DFT results

gas-phase reaction In(iBu)Cl2 → InCl2 + iBu by a collision-limit estimate on ωB97M-V//PBE0-D3(BJ) (remark: not checked against measurements) → log10 of an upper bound on the high-pressure rate constant in s⁻¹ (200 °C) -8.7, log10 of an upper bound on the high-pressure rate constant in s⁻¹ (300 °C) -3.7, log10 of an upper bound on the high-pressure rate constant in s⁻¹ (400 °C) -0.1